TaCr2S6 [P-31m] | SevenNet-l3i5 (machine-learned potential) (remark: doubtful: it includes the strain energy of another functional's geometry) | energy of mixing from TaS2 and CrS2 in the P-3m1 structure: -65.74 meV/atom